| Crystal | Case | Functional | Mass-weighted displacement ΔQ between the charge states (+1/0) [amu^½ Å] | Largest displacement of an atom between the charge states (+1/0) [Å] |
|---|---|---|---|---|
| α-quartz silicon dioxide | N–F complex (N_O–F_i), net spin 1 μB at charge +1 and 0 μB at charge 0 | DD-r2SCAN | 2.01 | 0.18 |